Calculated properties

[r²SCAN] Hf8RhPd3 (P4/mmm): interband imaginary permittivity ε″ at 3 eV = 17, interband imaginary permittivity ε″ at 5 eV = 10